First-principles data

Crystal, Case, Method, Remark, Result
atom of copper replacing scandium at the coincidence interface joining the (111) face of Al3Sc to the (0001) face of ruthenium, "one solute per 0.87 nm² of interface, lattice-matched at 3:13 surface cells with a 16.1° twist, mismatch strain of 2.7% and 2.7% taken up by Ru", GGA-PBEsol, "not checked against measurements; an idealized interface, with no sites tried inside the Ru", "lowest segregation energy, referenced to a substitutional site in bulk Al3Sc (negative values favour segregation) -1.42 eV"
substitutional Ta on the Al sublattice at the L12 Al3Sc Σ11[1-10](113) STGB, "solute on the Al site 2.6 Å away from the interface plane, boundary area of 1.11 nm² per solute atom", r²SCAN, not checked against measurements, ΔE_seg from a substitutional site in bulk Al3Sc (negative = attractive) -0.10 eV
atom of copper replacing aluminum at the coincidence interface joining the (111) face of Al3Sc to the (0001) face of titanium, "one solute per 0.87 nm² of interface, lattice-matched at 1:4 surface cells with a 0° twist, mismatch strain of -1.6% and -1.6% taken up by Ti", GGA-PBEsol, "not checked against measurements; an idealized interface, with no sites tried inside the Ti", "lowest segregation energy, referenced to a substitutional site in bulk Al3Sc (negative values favour segregation) 0.26 eV"